Computed values

melt-quenched amorphous Co59B24Ta17 by r²SCAN (remark: a learned potential made the glass) => volumetric mass density 10.68 g/cm³, average atomic coordination 11.9, avg. bond length 2.462 Å, formation energy per atom (E_form) -0.0850 eV per atom
glassy Al0.64Sr0.36O0.94N0.25 by r²SCAN+rVV10 (remark: a learned potential made the glass) => volumetric mass density 3.660 g/cm³, Young's modulus of elasticity 104 GPa, average coordination number of the cations 4.87, avg. bond length 2.177 Å, formation energy per atom (E_form) -2.80 eV per atom
glassy S54Sb31Se10As5 by r²SCAN+rVV10 (remark: a learned potential made the glass) => volumetric mass density 4.043 g/cm³, Young's modulus of elasticity 20.4 GPa, avg. bond length 2.473 Å, formation energy per atom (E_form) -0.144 eV per atom
glassy In2O3-ZnO-GeO2 (molar ratio 38.9:47.2:13.9) by r²SCAN+rVV10 (remark: a learned potential made the glass) => volumetric mass density 6.317 g/cm³, Young's modulus of elasticity 103 GPa, average coordination number of the cations 5.11, avg. bond length 2.086 Å, formation energy per atom (E_form) -1.71 eV per atom
glassy Ta2O5-ZrO2-TiO2 (molar ratio 56.2:31.2:12.5) by r²SCAN+rVV10 (remark: a learned potential made the glass) => volumetric mass density 7.060 g/cm³, Young's modulus of elasticity 98.7 GPa, average coordination number of the cations 5.82, avg. bond length 1.999 Å, formation energy per atom (E_form) -3.16 eV per atom
glassy ZnO-In2O3-WO3 (molar ratio 67.1:17.6:15.3) by r²SCAN+rVV10 (remark: a learned potential made the glass) => volumetric mass density 6.324 g/cm³, Young's modulus of elasticity 80.6 GPa, average coordination number of the cations 4.78, avg. bond length 2.028 Å, formation energy per atom (E_form) -1.77 eV per atom
glassy SnO2-ZrO2-ZnO-In2O3 (molar ratio 38:30.4:22.8:8.7) by r²SCAN+rVV10 (remark: a learned potential made the glass) => volumetric mass density 6.104 g/cm³, Young's modulus of elasticity 118 GPa, average coordination number of the cations 5.65, avg. bond length 2.090 Å, formation energy per atom (E_form) -2.30 eV per atom
melt-quenched amorphous Co80B13Hf7 by r²SCAN (remark: a learned potential made the glass) => volumetric mass density 9.366 g/cm³, average atomic coordination 12.2, avg. bond length 2.483 Å, formation energy per atom (E_form) -0.00833 eV per atom
glassy Hf0.57Al0.43O1.28N0.34 by r²SCAN+rVV10 (remark: a learned potential made the glass) => volumetric mass density 7.437 g/cm³, Young's modulus of elasticity 163 GPa, average coordination number of the cations 5.43, avg. bond length 2.018 Å, formation energy per atom (E_form) -3.07 eV per atom
glassy In2O3-SnO2-HfO2-ZnO (molar ratio 28.2:37.2:28.2:6.4) by r²SCAN+rVV10 (remark: a learned potential made the glass) => volumetric mass density 7.385 g/cm³, Young's modulus of elasticity 126 GPa, average coordination number of the cations 5.89, avg. bond length 2.117 Å, formation energy per atom (E_form) -2.23 eV per atom
melt-quenched amorphous Fe60B20Co12Ni8 by r²SCAN (remark: a learned potential made the glass) => volumetric mass density 7.571 g/cm³, average atomic coordination 12.2, avg. bond length 2.459 Å, formation energy per atom (E_form) 0.00472 eV per atom
glassy La0.55Al0.31Hf0.14O0.92N0.43 by r²SCAN+rVV10 (remark: a learned potential made the glass) => volumetric mass density 6.022 g/cm³, Young's modulus of elasticity 97.5 GPa, average coordination number of the cations 5.56, avg. bond length 2.306 Å, formation energy per atom (E_form) -2.87 eV per atom